compound & space group & case & functional & remark & result \\
\hline
a free-standing (11-20) film of 5 cation layers cut from wurtzite (P63mc) GaN & - & bare & r2SCAN+rVV10 & not checked against measurements & effective coordination number (ECoN) of cation layer 1, counted from the surface (average of the two surfaces) 3.0; effective coordination number (ECoN) of cation layer 2, counted from the surface (average of the two surfaces) 4.0; effective coordination number (ECoN) of cation layer 3, counted from the surface (average of the two surfaces) 4.0 \\
gas-phase BH⁺ production via e⁻ + BH(NH2) → BH⁺ + NH2 + 2e⁻ & - & - & CCSD(T)//ωB97X-D3(BJ) & not checked against measurements & thermodynamic energy threshold E_thr at 0 K 14.67 eV \\
slab model of the orthorhombic Pbcn ZrO2 (100) surface (free-standing, 5 cation layers) & - & indexed on a 5.0 × 5.6 × 5.2 Å cell, bare & LDA on r2SCAN+rVV10 geometries & not checked against measurements; the Pbcn crystal isn't quite a minimum; it may have no barrier to the lower form; only metastable & surface formation energy (mean of both faces) 2.0 J/m2; ΔE_tot w.r.t. the bulk P21/c phase 924.1 meV per cation; absolute electrostatic potential energy difference between the vacuum regions on either side of the slab 0.00 eV \\
β-gallium oxide & - & P incorporated on the O sublattice (PO), threefold (two tetrahedral Ga neighbors) O site, charge -1, P relaxed off the site, no free-carrier scattering, 1e20 defects/cm³ & PBEsol (partly with r2SCAN force constants) + T-matrix and Boltzmann transport & the same calculation in r2SCAN missed its lab check on dopants that give free carriers; the defect's scattering is probably a little low & average inverse phonon lifetime due to defects at 1.5 THz 9.7 ns⁻¹; average inverse phonon lifetime due to defects at 2 THz 68 ns⁻¹; average inverse phonon lifetime due to defects at 3 THz 100 ns⁻¹; average inverse phonon lifetime due to defects at 4 THz 100 ns⁻¹; average inverse phonon lifetime due to defects at 6 THz 96 ns⁻¹ \\
W(110) with adsorbed CHNH2 & - & - & r2SCAN+rVV10//rev-vdW-DF2 & the same calculation in rev-vdW-DF2 missed its lab check & formation energy relative to CH4(g), NH3(g) and H2(g) 0.03 eV \\
interstitial-type H defect near the boundary of non-crystalline Al2O3 on non-crystalline InGaZnO4 & - & 4.5 Å into the amorphous InGaZnO4 from interface 1, bonded to 1 O at charge +1, bonded to 1 Ga at charge -1, Fermi level at the VBM of amorphous InGaZnO4, against H2 molecules & DFT-HSE06 & one site in one model; the H stays a proton, with its electrons on the stack's own atoms; not checked against measurements & formation energy, charge state 0 0.97 eV \\
CH3 on an initially clean (110) surface of RuAl & - & coverage 1.00 per nm², intact & RPBE & the same calculation in r2SCAN+rVV10 missed its lab check & electronic adsorption energy ΔE_ads, exothermic negative -1.60 eV \\
fully oxygen-covered TiN(111), with the O adatoms extending the N sublattice and a third of them carrying H & - & surface Ti atom (bonded to 6 N; 3.6 Å below the surface's top heavy atom; one of 12 alike) & RPBE ΔSCF on r2SCAN+rVV10 geometries & its lab check passed, but had no case like this; an idealized termination & Ti 2p3/2 core-level shift with respect to the substrate line -0.11 eV \\
polar orthorhombic (Pca21) Hf0.5Zr0.5O2 & - & (011) film at +3% biaxial strain, one quasi-random Hf16Zr16O64 cell, single domain, axis 1 the long one and 3 along the polarization as counted from fluorite & DFT-PBEsol & not checked against measurements & stiffness coefficient C44 80 GPa; stiffness coefficient C55 54 GPa; stiffness coefficient C66 102 GPa \\
bare amorphous Al2O3 & - & MoF6 adsorbed, 1.11 nm² cell & transition-state theory on ωB97M-V//r2SCAN+rVV10 & not checked against measurements; one patch of a glass that a learned potential made; the adsorbed molecule has a nearly broken bond & molecular desorption activation energy from the local Arrhenius slope at 250 °C 2.41 eV; common logarithm of k_des in s⁻¹ for the molecularly adsorbed species leaving intact at 150 °C -10.8; common logarithm of k_des in s⁻¹ for the molecularly adsorbed species leaving intact at 250 °C -5.3; common logarithm of k_des in s⁻¹ for the molecularly adsorbed species leaving intact at 350 °C -1.5; common logarithm of k_des in s⁻¹ for the molecularly adsorbed species leaving intact at 450 °C 1.1 \\
vacant O site with NH introduced, near the interface of amorphous HfO2 on amorphous In2O3 & - & 2.4 Å into the amorphous In2O3 from interface 1 & DFT-r2SCAN & one site in one model; a lower structure may be missing; the passivant doesn't stay bonded at the defect; includes a wider rearrangement of the stack; its depth differs with its charge; not checked against measurements & E_b (positive if bound) relative to an isolated NH radical at fixed charge +2 1.70 eV \\
Cu(111) with adsorbed CH3CN & - & - & rev-vdW-DF2 & - & ΔE_ZPE upon adsorption 0.03 eV; total net Bader charge summed over the adsorbate atoms -0.01 e; work function change upon adsorption at one adsorbate per 0.9 nm² -1.60 eV; harmonic ν_max of the adsorbate 3030 cm-1 \\
P42/nmc tetragonal ZrO2 containing 12.5% aluminum and 6.25% molybdenum on the metal sites & - & stress-free, one quasi-random Zr26Al4Mo2O64 cell & r2SCAN+rVV10 & the tetragonal cell is distorted, and is tetragonal only on average & cell volume normalised by the number of cation sites 33.23 Å³ \\
pristine Cu2O(111) & - & ordered monolayer of the phosphonic acid C2H7O3P (R-PO(OH)2 → RPO3H* + H*, R = ethyl, H* on a surface anion), 4.84 molecules per nm², 3 per cell & rev-vdW-DF2 & a non-stoichiometric surface may be more stable; not every molecule is bonded to the surface; protons moved, so the layer isn't quite the equation's product; includes a rearrangement of the surface & average number of bonds to the surface 0.67 per molecule; mean bond length between adsorbate O and surface Cu 1.86 Å \\
HBr-adsorbed InP(110) (surface density 0.7 HBr nm⁻², no preadsorbed species) & - & reaction HBr(g) → HBr(surface, split or whole), 1.47 nm² cell & (RPA+rSE)@PBEsol//r2SCAN+rVV10 & r2SCAN+rVV10 missed its lab check on metals & mean energy change of the reaction on going from zero to this coverage -1.67 eV \\
(2×1) Si(100) with F on every dimer atom, one each & - & etch step (*Si)2GeF2 + HF(g) → (*Si)GeF3 + *SiH (HF breaking the Ge-Si back bond; once the site has reacted with 1 F2; Ge in place of the reacting Si atom), 1.18 nm² cell & rev-vdW-DF2//r2SCAN+rVV10 & r2SCAN+rVV10 missed its lab check on barriers & activation energy from the adsorbed state 1.69 eV; transition-state energy relative to the separated reactants 1.40 eV; reverse activation barrier, E_a,rev 1.56 eV; overall activation barrier (maximum energy increase from any state to a subsequent one) 1.69 eV \\
O vacancy at the 180° domain wall on (010) in polar orthorhombic (Pca2₁) HfO2 & - & with the tetragonal pattern reversed and the polar layers in register, which is locally Pbca, charge +1, defect at (0.25, 0.75, 0.25) of the non-polar parent's cell, 3-fold O site, one defect per 53 Å² of wall & r2SCAN+rVV10 & not checked against measurements; uncorrected for its images' field, which can attract the wall & energy of attraction between the defect and the domain wall (negative if they repel) 0.000 eV; magnitude of the energy change of the defect from one domain to the other 0.001 eV \\
monoclinic P21/c HfO2 co-doped with Lu (3.12%) and Nb (3.12%) on the cation sublattice & - & stress-free, one quasi-random Hf30LuNbO64 cell & DFT-HSE06 & - & average low-frequency dielectric constant at constant strain 17.4; minimum principal static dielectric constant (clamped, constant strain) 14.5; intermediate principal clamped static permittivity ε^S 17.9; highest principal static relative permittivity at constant strain 19.7 \\
gaseous Ni(C2H4)(CO)3 & - & name: tricarbonyl(ethylene)nickel & B2GP-PLYP-D3(BJ)//ωB97X-D3(BJ) & not checked against measurements; spin-contaminated & adiabatic EA (anion relaxes to weakly associated fragments) -0.12 eV; VDE (fragmented anion, loosely held together) 1.01 eV \\
gaseous Pt(acac) & - & name: (acetylacetonato)platinum & PBE0-D3(BJ)//ωB97X-D3(BJ) & not checked against measurements & first vertical ionization energy 7.36 eV; adiabatic ionization energy 6.93 eV; vertical electron affinity EA_v 0.90 eV; EA_ad 1.15 eV; anion vertical electron detachment energy (VEDE) 1.57 eV \\
β-silicon nitride & - & Re incorporated on the Si sublattice (ReSi), net spin 1 μB at charge -2 and 0 μB at charge -3 & HISS & one charge is never the lowest (negative U) & mass-weighted displacement ΔQ between charge states -2 and -3 2.91 amu^½ Å; largest shift in atomic position between the relaxed -2 and -3 charge states 0.41 Å \\
surface reaction cyclo[CH2CH2CH2CH2CH](ads) → cyclo[CH2CH2CH2CHCH](ads) + H(ads) on MnP-type RhSi(011) (Si termination, b < a < c setting) & - & - & harmonic transition-state theory on r2SCAN+rVV10//rev-vdW-DF2 & the same calculation in rev-vdW-DF2 missed its lab check on barriers & log10(k_1/s⁻¹), forward step, T = 200 °C 1.1; log10(k_1/s⁻¹), forward step, T = 300 °C 3.2; log10(k_1/s⁻¹), forward step, T = 400 °C 4.7; log10 of the reverse rate constant in s⁻¹ at 300 °C, per site at unit coverages 7.8 \\
gas-phase dissociative ionization e⁻ + Nb(NtBu)(NEt2)2 → Nb(NtBu)(NEt2) + NEt2⁺ (rearranged) + 2 e⁻ & - & - & PBE0-D3(BJ)//ωB97X-D3(BJ) & not checked against measurements; a ground state's spin is unsure & thermodynamic energy threshold E_thr at 0 K 8.94 eV \\
defective BaTiO3 in the perovskite structure with 2 H_int and 1 barium vacancy per 8-formula-unit cell & - & lowest arrangement found, stress-free, space group P1 & DD-PBE0 on r2SCAN+rVV10 geometries & not checked against measurements & theoretical band-gap energy 3.8 eV \\
nitrogen vacancy in an O-rich TiN(001)/a-ZrO2/TiN(001) stack (5.2 additional O per nm²) & - & 4.3 Å inside the electrode from interface 1, at a site bonded to 6 Ti, 8.6×10¹³ per cm² & DFT-HSE06 & one site in one model; not checked against measurements & ΔE_f at the gate-electrode Fermi level, N2 molecules as reference 2.90 eV \\
TaN(100) (cubic, clean, distorted) & - & F atom (bonded to Ta of the surface; one of 2 alike) of reacted CF4 (split into CF2 (on Ta) and 2 × F (on Ta)), coverage 0.65 per nm² & r2SCAN ΔSCF on r2SCAN+rVV10 geometries & its lab check passed, but had no case like this; the thin slab distorts; the surface is metastable, as it has a lower form; the slab is probably too thin, so it may be 0.4 eV off; other products may be lower & E_B(F 1s) (E_F = 0, calibrated to one experimental line) 684.29 eV \\
gas-phase dissociation SbH2(SiMe3)⁺ → SbH2⁺ + SiMe3 & - & - & ωB97M-V//ωB97X-D3(BJ) & not checked against measurements & fragmentation energy at 0 K 3.47 eV \\
metal-insulator-metal stack (amorphous Al2O3, TaN(001) electrodes, O excess of 4.8 atoms/nm²) & - & Al atom (bonded to 4 O at 1.74 to 1.79 Å; 3.6 Å into the amorphous Al2O3 from the electrode's outer plane) in a stack & DFT-r2SCAN & one small model of the interface; the stack has a lower, rebuilt form & Bader charge on Al in the ground state 2.58 e; number of extra electrons on the core-ionised atom in bands within approximately 1 eV of the Fermi level 0.00 \\
gas-phase dissociative ionization e⁻ + Si(GeH3)(OMe)3 → Si(OMe)3⁺ + GeH3 + 2 e⁻ & - & - & ωB97M-V//ωB97X-D3(BJ) & not checked against measurements & thermodynamic energy threshold E_thr at 0 K 9.29 eV \\
near-interfacial V_O in an amorphous Al2O3/SiO2 bilayer, both layers amorphous & - & 0.5 Å into the amorphous SiO2 from interface 1, at a site bonded to 1 Al + 1 Si & DFT-HSE06 & one site in one model; this method missed its lab check & disproportionation energy U_eff for 2 D^q → D^(q+1) + D^(q−1), q = +1 -1.24 eV \\
zinc blende gallium phosphide & F-43m, No. 216 & F incorporated on the P sublattice (FP) & DFT-r2SCAN & - & shortest F–Ga bond length, q = +2 2.06 Å; fluorine displacement from the lattice site in the +2 charge state 0.64 Å; shortest F–Ga bond length, q = 0 2.03 Å; fluorine displacement from the lattice site in the 0 charge state 1.04 Å \\
amorphous In-Ga-Zn oxide (In:Ga:Zn = 1:2:1) & - & Ga atom (bonded to 4 O; 2.54 Å from the defect) at interstitial H (charge +1; as a hydroxyl; nearest metals In at 2.5 Å, Ga at 2.5 Å, In at 2.6 Å, Ga at 3.0 Å and Ga at 3.0 Å) & HSE06 on r2SCAN geometries & such values missed their lab check; a learned potential made the glass; includes a lasting rearrangement of the glass & ⁷¹Ga quadrupole coupling constant (C_Q) -21.0 MHz \\